{"formula": "In1 Li1 Se3 Si1 Te1", "sg": "P1", "xc": "r2SCAN+rVV10", "rigidity modulus [GPa]": 17, "Young's modulus [GPa]": 42}
{"formula": "RhCu12Ga3", "sg": "P4/mmm", "xc": "DFT (r2SCAN)", "rigidity modulus [GPa]": 52, "Young's modulus [GPa]": 142}